Simulation summary

r2SCAN predicts that tetragonal ordered Hf0.2Zr0.8C (I4/m, #87) has a density of 7.73 g/cm³, an energy above competing phases of 2 meV/atom, a cohesive energy of 7.74 eV/atom and a states at Fermi level of 0.13 per eV per atom.
r2SCAN gives cubic Mn2In2O7 (Fd-3m, #227) a density of 6.53 g/cm³, an energy above competing phases of -15 meV/atom and a cohesive energy of 4.78 eV/atom.
r²SCAN+U gives monoclinic NiIn2GeO6 (P21/c, #14) a density of 7.24 g/cm³ and an energy above competing phases of 51 meV/atom.
r2SCAN predicts that K2PbIn2O6 (Cmcm) has a density of 5.73 g/cm³, an energy above competing phases of -10 meV/atom and a cohesive energy of 4.00 eV/atom.
r2SCAN gives orthorhombic Mg3ScO4 (Cmmm, #65) a density of 3.81 g/cm³, an energy above competing phases of 190 meV/atom, a cohesive energy of 5.44 eV/atom and a states at Fermi level of 0.16 per eV per atom.
r²SCAN+rVV10 gives RuPtBe2 (Fm-3m) a density of 12.05 g/cm³, an energy above competing phases of 65 meV/atom, a cohesive energy of 5.66 eV/atom and a states at Fermi level of 0.64 per eV per atom.
r2SCAN predicts that orthorhombic Mg5Ag2 (Ibam, #72) has a density of 3.95 g/cm³, an energy above competing phases of 30 meV/atom, a cohesive energy of 2.16 eV/atom and a states at Fermi level of 0.35 per eV per atom.
r2SCAN predicts that Ca2B (R-3m) (no spin) has a density of 1.69 g/cm³ and a states at Fermi level of 0.85 per eV per atom.
r2SCAN gives tetragonal Pd4Cu (I4/mmm, #139) a density of 11.38 g/cm³, an energy above competing phases of 4 meV/atom, a cohesive energy of 4.10 eV/atom and a states at Fermi level of 1.29 per eV per atom.
r²SCAN+rVV10 gives cubic Sr2PdHg (Fm-3m, #225) a density of 7.24 g/cm³, an energy above competing phases of 78 meV/atom, a cohesive energy of 2.76 eV/atom and a states at Fermi level of 0.70 per eV per atom.
r2SCAN predicts that HgCd3 (P63/mmc) has a density of 9.99 g/cm³, an energy above competing phases of 7 meV/atom, a cohesive energy of 0.91 eV/atom and a states at Fermi level of 0.28 per eV per atom.
r²SCAN+U predicts that double perovskite Sr2CoTeO6 has a density of 6.02 g/cm³ and an energy above competing phases of -42 meV/atom.